Compound & System & Method & Remark & Binding energy versus interstitial H 5.0 Å into amorphous SiO₂, positive if bound, n-type limit with E_F at the a-InGaZnO₄ CBM [eV] \\
\hline
an O vacancy with added H near the interface of amorphous SiO2 on amorphous InGaZnO4 (model 2) & 5.7 Å into the amorphous SiO2 from interface 1 & r2SCAN & one site in one model; not checked against measurements & -0.03 \\